Computed values

Co3CuS8 (R-3) by rev-vdW-DF2 -> D(E) averaged from about 0.4 eV below to about 0.4 eV above E_F 0.592 states/eV per atom
La3 Sb4 Y1 (Cmmm, orthorhombic), neutral lanthanum vacancy (site 1 of 2), 32-atom cell, chemical potentials of the pure elements by MACE-MPA-0 (machine-learned potential) -> E_f 4.86 eV
Mn3C2 (R-3c), (0001) surface, 8.8 Å film by GGA-PBEsol -> surface formation energy 2.92 J m⁻²
Ag3 La1 Pt2 (P6/mmm, hexagonal), neutral lanthanum vacancy, calculated in a cell of 36 atoms by vdW-DF-C09 -> D(E) averaged from about 0.4 eV below to about 0.4 eV above E_F 0.345 states/eV per atom
B1 Co1 Ni1 (010) (Fdd2, orthorhombic), film thickness 9.2 Å by r2SCAN-L -> D(E) averaged from about 0.2 eV below to about 0.2 eV above E_F 0.944 states/eV per atom
Cd1 Mg2 O5 Zn2 (R-3m, rhombohedral), neutral cadmium on the magnesium site, 40-atom cell, chemical potentials of the pure elements by DFT-LDA (remark: doubtful: it includes the strain energy of another functional's geometry) -> E_f 3.83 eV
C1 Ge1 (P2/m, monoclinic), free-standing 2D crystal, 1 ML by HISS -> theoretical lowest direct band-gap energy E_dir 1.892 eV
GaAlPSb (P3m1), neutral Sb-on-P antisite (site 1 of 3), 48-atom cell by HSE -> theoretical widest band gap in the vicinity of the Fermi level 0.356 eV, theoretical gap between the highest occupied and lowest unoccupied levels 0.356 eV
Ga2 La1 Pd1 Rh1 (P4/nmm, tetragonal) by r²SCAN -> a-axis length 4.367 Å, c-axis length 10.05 Å, density 8.450 g/cm³, mean nearest-neighbour distance 2.659 Å, smallest interatomic separation 2.489 Å
Al6 Mo1 Zr1 (P4/mmm, tetragonal), hafnium-for-zirconium substitution, substitution level 1/4 by r²SCAN -> D(E) averaged from about 0.4 eV below to about 0.4 eV above E_F 0.328 states/eV per atom
Lu1 Rh1 Sn1 (P-62m, hexagonal) by GGA-PBEsol -> theoretical electronic band gap 0.00 eV
Y2Zn2In (P4/mbm), neutral C interstitial, 30-atom cell, from the pure elements by HSE (remark: doubtful: it includes the strain energy of another functional's geometry) -> E_f 1.16 eV
Cd1 Te1 (001) (P42/mnm, tetragonal), film thickness 11.5 Å by HSE -> theoretical lowest direct band-gap energy E_dir 2.121 eV [measured: bulk Cd1 Te1 (F-43m): band gap 1.49 eV (300 K)]
Co2 Ir3 Rh3 Zr8 (Cm, monoclinic) by HSE (remark: doubtful: it includes the strain energy of another functional's geometry) -> mixing energy relative to Zr4Rh3Co and Zr4Ir3Co in the Pm structure -11.01 meV atom⁻¹
F6 Mg1 Mo1 (R-3, rhombohedral), neutral magnesium on the molybdenum site, calculated in a cell of 32 atoms by GGA-PBEsol -> average outward movement of the atoms coordinating the defect site 0.107 Å, greatest distance moved by any host atom 0.174 Å
Cu9 Ga2 Zn1 (P4/mmm, tetragonal) by HSE12s -> D(E) averaged from about 0.4 eV below to about 0.4 eV above E_F 0.207 states/eV per atom
CaRh2B2 (Fddd), (010) surface, 4.6 Å film by r²SCAN -> surface formation energy 1.72 J m⁻²
Au2 Cu1 Zn4 (0001) (R-3m, rhombohedral), film thickness 20.4 Å by OFR2 -> D(E) averaged from about 0.2 eV below to about 0.2 eV above E_F 0.262 states/eV per atom
Ag8 Si1 (C2/m, monoclinic) by optB88-vdW (remark: doubtful) -> D(E) averaged from about 0.4 eV below to about 0.4 eV above E_F 0.268 states/eV per atom
Co2 Y1 Zr1 (110) (P4/mmm, tetragonal), film thickness 4.5 Å by GGA-PBEsol -> total magnetic moment per atom 0.00 μB per atom
Si6 V2 W1 (001) (C222, orthorhombic), film thickness 6.4 Å by optB86b-vdW (remark: doubtful: it includes the strain energy of another functional's geometry) -> surface formation energy 2.39 J m⁻²
Sc5 Si2 Te2 (001) (Cmce, orthorhombic), film thickness 10.8 Å by PET-OMat-S (machine-learned potential) -> surface formation energy 0.96 J m⁻²
B1 Ga4 P5 (11-20) (R3m, rhombohedral), film thickness 5.6 Å by r²SCAN -> CBM depth below vacuum 4.79 eV
Li1 Rh1 S2 (10-10) (P-3m1, trigonal), film thickness 6.2 Å by HSE -> E_vac − E_VBM 6.30 eV
Ir8 Pd1 (001) (I4/mmm, tetragonal), film thickness 3.8 Å by r²SCAN -> mean nearest-neighbour distance 2.583 Å, film thickness measured between the outermost atomic centers 2.381 Å, smallest interatomic separation 2.551 Å
Co1 Ga4 La1 Rh2 (11-20) (R-3m, rhombohedral), film thickness 8.3 Å by r²SCAN -> vacuum work function 4.07 eV
Au2 Pd9 Zn1 (P4/mmm, tetragonal) by GGA-PBEsol -> D(E) averaged from about 0.4 eV below to about 0.4 eV above E_F 1.063 states/eV per atom
Ir4Rh4Ni (I4/mmm) by PET-OMat-S (machine-learned potential) -> Hill shear modulus 157.7 GPa, E_VRH 397.6 GPa, elastic stiffness coefficient c11 510.6 GPa, elastic stiffness coefficient c12 133.1 GPa, elastic stiffness coefficient c13 192.7 GPa, elastic stiffness coefficient c33 433.0 GPa
Ca5 Mg1 S5 Te1 (Cm, monoclinic) by r²SCAN -> volume per atom 23.8 Å³/atom
TaMoRh8 (Cmmm) by vdW-DF-cx -> D(E) averaged from about 0.4 eV below to about 0.4 eV above E_F 1.151 states/eV per atom
Ba2 Mn1 Te3 (Pnma, orthorhombic) by vdW-DF2 (remark: not the ground state) -> max. atomic spin moment m_s 4.106 Bohr magnetons
Co2 Ni3 Pt2 (C2/m, monoclinic), neutral oxygen interstitial, 28-atom cell, chemical potentials of the pure elements by r²SCAN -> E_f 1.01 eV